DFT results

Compound  Symmetry  Case  Method  Remark  Result
[NbO(OH)4(H2O)]⁻ + C2H4O2 = [NbO(C2H3O2)(OH)3(H2O)]⁻ + H2O (aqueous)  -  ligand, in any protonation state: acetate  ωB97M-V/SMD//B3LYP-D4 with 12 explicit outer waters  not checked against measurements, and ωB97M-V/SMD's mean absolute error on binding constants is 1.8 log units  decadic logarithm of Keq at 25 °C 4.5; standard Gibbs free energy of reaction at 25 °C -25.5 kJ mol⁻¹
the gas-phase reaction SiCl(CH3)3 + Si(NH2)(OSiH3)3 → Si(CH3)3(NH2) + SiCl(OSiH3)3  -  second reactant: a molecular model of an amino group on oxide; surface modeled: silicon oxynitride  PBE0-D3(BJ)//ωB97X-D3(BJ)  not checked against measurements  ΔHTS (298 K, singlet, step 1 of 2, vs. separated reactants) 73.1 kJ mol⁻¹
B3 aluminium arsenide  -  C–vacancy defect pair (C_As–Vac_As), energetically preferred configuration in each charge state  HSE06  not checked against measurements  P_min (q = 0), lowest principal value of the elastic dipole tensor Pij (P > 0 for expansion) -23.1 eV; second-largest principal component of the elastic dipole tensor for charge state 0 (positive if the defect expands the lattice) -22.3 eV; largest eigenvalue of the defect force-dipole tensor at charge 0 (positive when the defect expands the lattice) -12.7 eV
carborundum  F-43m  Sb substituting for Si at an extrinsic stacking fault (ESF) on (111), defect charge of +1  HSE06 on r²SCAN geometries  not checked against measurements  dopant segregation energy at the site closest to the fault plane, taken from the side of the polar fault with the lower dopant energy, negative values meaning segregation is favored 0.166 eV; minimum segregation energy over sites near the planar fault, for the side of the polar fault on which the defect has the lower energy, negative if bound to the fault 0.030 eV
[Co(C6H6O7)(H2O)3] dissolved in water  -  octahedral, quartet, ligand bound by 1 alcohol OH and 2 carboxyl O, protonated at carboxyl O and coordinated alcohol O; ligand, in any protonation state: citrate  B3LYP-D4/C-PCM with no outer waters  -  minimum Co–O_carboxyl bond distance 2.043 Å; d_max(Co–O_carboxyl) 2.062 Å; bond length from Co to the ligand's alcohol OH 2.151 Å; shortest Co–OH2 bond length 2.133 Å; longest Co–water bond distance 2.149 Å
Si(001)-(2×1):H surface, apart from the reacting sites  -  reaction C2H5* → H* + C2H4(g) (β-hydride elimination; the group's β H atom goes to the Si atom that bore the alkyl) at the two atoms of one dimer (Si-C2H5 and Si-H), 2.36 nm² surface cell  transition-state theory on r²SCAN+rVV10  not checked against measurements  log₁₀ of the first-order rate constant for barrier crossing at 400 °C, in s⁻¹ -12.2; log₁₀ of the first-order rate constant for barrier crossing at 600 °C, in s⁻¹ -6.3; log₁₀ of the first-order rate constant for barrier crossing at 800 °C, in s⁻¹ -2.6; log₁₀ of the first-order rate constant for barrier crossing at 1000 °C, in s⁻¹ 0.0
W_Ga + H near the interface of amorphous HfO2 on amorphous InGa3Zn2O8  -  distance from interface 1 into the amorphous InGa3Zn2O8: 1.5 Å  HSE06  one site in one model; shallow levels aren't counted; includes a wider rearrangement of the stack  charge state stable throughout the band gap of amorphous InGa3Zn2O8 4 e
amorphous InGaZnO4  -  Zn atom (neighbours O at 1.86, 1.91, 1.99 and 2.11 Å; nearest metal In at 2.97 Å; 2.72 Å from the defect) at interstitial H (charge 0; as H on metal; nearest metals Zn at 1.7 Å, Zn at 2.7 Å, Zn at 2.8 Å, Ga at 2.9 Å and Zn at 3.0 Å)  LAK on r²SCAN geometries  a learned potential made the glass; this form is never the stable one in HSE06  site-projected s spin magnetisation (PAW sphere) -0.002 electrons; atomic p spin population (PAW sphere) -0.002 electrons; local d spin magnetization in the PAW sphere 0.002 electrons